Computed values

BHCl₂* → BCl₂* + H* on Rh(211) / harmonic transition-state theory on RPBE//rev-vdW-DF2 / log10(kf/s⁻¹) at 200 °C: 12.4 / log10(kf/s⁻¹) at 300 °C: 12.6 / log10(kf/s⁻¹) at 400 °C: 12.7 / log10(k_rev/s⁻¹) at 300 °C, per site at unit coverages: 12.1 / log10 of the reactive sticking coefficient at 300 °C: 0.0